Calculated properties

ruthenium in P63/mmc, hexagonal, Si-F pair (Si on Ru's site and F off-centre on a vacant Ru site), 96-site supercell, 2.38 Å apart, on lattice sites 2.65 Å apart, sharing no host neighbours, F beside 2 Ru by r2SCAN -> change in relaxation volume upon pair formation 0.2 Å3, largest shift in position of any host atom 0.07 angstrom, partial charge on silicon from Bader analysis 0.49 e, shortest Si-Ru interatomic distance 2.52 angstrom, off-center displacement of Si 0.29 angstrom, partial charge on fluorine from Bader analysis -0.70 e